First-principles data

With DD-RSH-CAM, we obtain for Ar in an interstitial position in indium aluminum nitride (InAl₇N₈) in #8 (ordered phase of the alloy) a distance from the Ar atom to its nearest neighbour, N (charge +2) of 1.76 Å, a distance from the Ar atom to its nearest neighbour, N (charge +1) of 2.06 Å and a distance from the Ar atom to its nearest neighbour, Al (charge 0) of 2.11 Å.
Calculations on Ar in an interstitial position in α-trisilicon tetranitride with r2SCAN yield a distance from the Ar atom to its nearest neighbour, N (charge -2) of 2.55 Å.